Computed values

Within r2SCAN, yttrium gallium germanide (YGaGe) [Cc, #9] is found to have a wavelength of the reflectance dip of 420 nm and a dip reflectance of 46 %. Sc4CS [Imma] was studied in r2SCAN, where its Sc 3d partial density of states at the Fermi level per eV per Sc atom equals 0.84, its C 2p partial density of states at the Fermi level per eV per C atom equals 0.071 and its S 3p partial density of states at the Fermi level per eV per S atom equals 0.027.